At the PBEsol level, tetragonal Ti4ZrN5 (I4/m, No. 87) ((001)-plane biaxial strain: +2%) shows a density of states within about 0.2 eV of the Fermi level of 0.438 states/eV per atom, an energy relative to the unstrained cell of 15.35 meV/atom and a mean in-plane stress, positive in tension of 11.84 GPa. At the PBE level, rhombohedral VNb2HfC4 (R3m, No. 160) ((0001)-plane biaxial strain: -0.5%) shows a density of states within about 0.2 eV of the Fermi level of 0.407 states/eV per atom, an energy relative to the unstrained cell of 0.985 meV/atom and a mean in-plane stress, positive in tension of -2.880 GPa. At the LDA level, cubic NiFeSr2O6 (Fm-3m, No. 225) shows a density of states within about 0.2 eV of the Fermi level of 0.492 states/eV per atom, a spin polarisation near the Fermi level of -58.35 % and a largest spin moment on one atom of 2.493 μB. According to PBEsol, Ti4CN3 (C2/m) has a density of states within about 0.2 eV of the Fermi level of 0.373 states/eV per atom. At the PBE+D3 level, Ca2O (R-3m) shows a density of states within about 0.2 eV of the Fermi level of 0.262 states/eV per atom and a mean Fermi velocity of 2.450 10⁵ m/s. At the PBEsol level, a freestanding sheet of Fe2OTe (remark: doubtful: the cells may differ in a second way, such as a distortion that only some of them made, so their differences needn't come from the stated change) shows a density of states within about 0.2 eV of the Fermi level of 0.642 states/eV per atom, a spin polarisation near the Fermi level of -44.54 % and a largest spin moment on one atom of 2.725 μB. According to r2SCAN, tetragonal Cu2OSe (P-4m2, No. 115) ((001)-plane biaxial strain: +1.6%) has a density of states within about 0.2 eV of the Fermi level of 0.439 states/eV per atom and a mean Fermi velocity of 4.722 10⁵ m/s. At the PBEsol level, a freestanding sheet of iron(II) bromide (FeBr2) (+2% equibiaxial in-plane strain) shows a density of states within about 0.2 eV of the Fermi level of 0.941 states/eV per atom, a spin polarisation near the Fermi level of -100 %, a largest spin moment on one atom of 3.461 μB, an energy relative to the unstrained cell of 4.504 meV/atom and a mean in-plane stress, positive in tension of 0.934 N/m.